{"formula": "thermal ALD of Rh on Rh(111) from Rh(C2H4)2Cp, then O2, then CH3OH", "case": "doses: 10 Pa for 2 s then 100 Pa for 10 s then 100 Pa for 10 s, with 5 s purges", "xc": "a mean-field microkinetic model on optB88-vdW//rev-vdW-DF2 (worse than guessing on published processes)", "remark": "this model missed its lab check; depends on steps whose barriers are unknown; the model has no sink for the precursor's carbon, so any that stays limits growth; self-limited growth", "net GPC (Rh, 200 °C) [atoms/nm²]": 2.0, "net GPC (Rh, 300 °C) [atoms/nm²]": 2.3, "net GPC (Rh, 400 °C) [atoms/nm²]": 2.3}